Computed values

PbCo₂La₂Si (P4mm), on the lattice of La2Co2GeSi by r2SCAN → mean distance to the nearest neighbour 2.578 Å, mean distance from the Pb site to its 4 nearest neighbours 2.591 Å
CdMgGe₂As₄ (I-4), +2% uniaxial strain along [100], other dimensions held by HSE06 → mean distance to the nearest neighbour 2.504 Å, shortest distance from Mg to its first shell of neighbours 2.637 Å, longest distance from Mg to its first shell of neighbours 2.639 Å
TiHfCSb (P-6m2), on the lattice of HfZrCSb by r2SCAN → mean distance to the nearest neighbour 2.474 Å, mean distance from the Ti site to its 3 nearest neighbours 2.266 Å
In₃Co₂Ti₃ (P-62m), on the lattice of Zr3Co2In3 by r2SCAN → mean distance to the nearest neighbour 2.749 Å, mean distance from the Ti site to its 12 nearest neighbours 2.992 Å